First-principles data

orthorhombic Zr3GeO (Cmcm, no. 63) | r2SCAN | D_calc 7.17 g/cm3 | formation energy with respect to competing phases 27 meV/atom | atomization energy per atom 6.38 eV/atom | density of states at the Fermi level 0.35 per eV per atom
tetragonal Cu2Be3O5 (I-4m2, no. 119) | r²SCAN+U | ΔH_f -2.1 eV/atom
monoclinic La4Pd2ThTe8 (P2, no. 3) | r²SCAN+rVV10 | magnetic moment 0.0 μB/atom
tetragonal Rb2BiNbO6 (P4mm, no. 99) | r2SCAN | bulk modulus B 117 GPa